crystal	space group	system	theory	result	observed
rhombohedral IGZO	R3m	(11-20) surface plane, 6.7 Å thick film	r2SCAN	calculated E$_{gap}$ 2.11 eV	bulk InGaZnO4 (R-3m): band gap = 3.5 eV (single crystal)
Ga7Te10	R32	neutral Te vacancy (site 5 of 5), 34-atom cell, Te-rich	PBE	formation energy E$_f$ 1.68 eV	-